DFT results

When an O vacancy with added F near the interface of Al2O3 on Al0.25Ga0.75N(0001) (a-Al$_2$O$_3$/Al$_{0.25}$Ga$_{0.75}$N(0001) Ga-face, interface 1, 0.8 Å into the a-Al$_2$O$_3$) is calculated with r2SCAN (remark: one site in one model; a nearby site is lower; a lower state of another sort isn't counted; a lower structure may be missing; not checked against measurements), the binding energy (positive if bound) relative to interstitial F 5.2 Å into the amorphous Al2O3 (Fermi level at the VBM of Al0.25Ga0.75N) is 2.31 eV and the binding energy (positive if bound) relative to interstitial F 5.2 Å into the amorphous Al2O3 (Fermi level at mid-gap of Al0.25Ga0.75N) is 2.31 eV.

When an O vacancy–F complex near the amorphous Al$_2$O$_3$/bixbyite In$_2$O$_3$(001) interface (d$_{int}$ = 1.9 Å (in a-Al$_2$O$_3$, from interface #1)) is calculated with HSE06 (remark: one site in one model; includes a wider rearrangement of the stack; a lower structure may be missing; not checked against measurements), the binding energy (positive if bound) relative to interstitial F 5.2 Å into the amorphous Al2O3 (Fermi level at the VBM of bixbyite In2O3) is -0.30 eV, the binding energy (positive if bound) relative to interstitial F 5.2 Å into the amorphous Al2O3 (Fermi level at mid-gap of bixbyite In2O3) is 1.05 eV and the binding energy (positive if bound) relative to interstitial F 5.2 Å into the amorphous Al2O3 (Fermi level at the CBM of bixbyite In2O3) is 1.05 eV.